formula  space group  method  result
intermetallic Fe5Al4  #139  DFT-r2SCAN  crystallographic density D_x 5.53 g/cm³; signed distance to the hull of all other phases (positive above) 71 meV/atom; cohesive energy 4.36 eV atom⁻¹; DOS at E_F 0.49 per eV per atom
Bi2GeO5  Cmc21  r2SCAN+rVV10  crystallographic density D_x 8.26 g/cm³; signed distance to the hull of all other phases (positive above) -1 meV/atom; cohesive energy 4.52 eV atom⁻¹
zinc beryllium sulfide (Zn4BeS5)  #82  DFT-r2SCAN  crystallographic density D_x 3.89 g/cm³; signed distance to the hull of all other phases (positive above) 9 meV/atom; cohesive energy 3.47 eV atom⁻¹
niobium chromium carbide (Nb3Cr3C)  #227  DFT-r2SCAN  crystallographic density D_x 7.81 g/cm³; signed distance to the hull of all other phases (positive above) 139 meV/atom; cohesive energy 5.45 eV atom⁻¹; DOS at E_F 0.19 per eV per atom
intermetallic La3Pt3Bi4  #220  r2SCAN+rVV10  crystallographic density D_x 11.56 g/cm³; signed distance to the hull of all other phases (positive above) 10 meV/atom; cohesive energy 5.12 eV atom⁻¹; DOS at E_F 0.769 per eV per atom
CaAg2O4  I41/a  DFT-r2SCAN  crystallographic density D_x 5.99 g/cm³; signed distance to the hull of all other phases (positive above) -61 meV/atom; cohesive energy 3.85 eV atom⁻¹
Ba3Sn2  P43212  DFT-r2SCAN  crystallographic density D_x 5.36 g/cm³; signed distance to the hull of all other phases (positive above) -3 meV/atom; cohesive energy 3.31 eV atom⁻¹
IrSbSe4  #62  vdW-DF-cx  crystallographic density D_x 7.68 g/cm³; signed distance to the hull of all other phases (positive above) 90 meV/atom